Computed values

Task: estimate the rev-vdW-DF2 result for BaAu2P4(100) [Fddd] (4.9 Å thick film).
Answer: electron affinity 3.7 eV

As measured, SiO2 (amorphous) has an electron affinity of 0.9 eV (300 K, approximate).
Q: What does PBEsol give for the (0001) surface of alpha-quartz SiO2 [P3221] (5.5 Å film)?
A: The electron affinity is 4.8 eV.

Task: estimate the revTPSS result for a sheet of In2Si2P3Br3 (remark: doubtful).
Answer: electron affinity 4.0 eV

Experimentally, ZrO2 (phase not stated) has an electron affinity of 2.4 eV.
Task: estimate the LDA result for ZrO2(010) [C2/m] (16.3 Å thick film).
Answer: electron affinity 3.1 eV

Q: What does PBEsol give for a S atom occupying an I lattice site in a sheet of Ca2MnI6 (1/24 substitution)?
A: The electron affinity is 5.2 eV.

Q: What does LDA+U give for a sheet of UNI [P4/nmm] (2 layers)?
A: The electron affinity is 4.0 eV.

Task: estimate the mBEEF result for Pb3SeTe2(010) [C2/c] (20.2 Å thick film).
Answer: electron affinity 4.1 eV

Q: What does r2SCAN give for full-Heusler Sr2AuBi(110) (8.3 Å thick film)?
A: The electron affinity is 3.0 eV.

Q: What does HLE17 give for orthorhombic BeSiN2(010) (8.6 Å thick film)?
A: The electron affinity is 3.6 eV.

Task: estimate the HSE03 result for GaAl2BP4(11-20) [P3m1] (3.7 Å thick film).
Answer: electron affinity 3.8 eV

Q: What does HSE12 give for Ga2Ge2O7(010) [C2/m] (12.8 Å thick film)?
A: The electron affinity is 4.4 eV.

Task: estimate the HSEsol result for a sheet of CuB2C8N8 [C2/m] (2 layers).
Answer: electron affinity 6.2 eV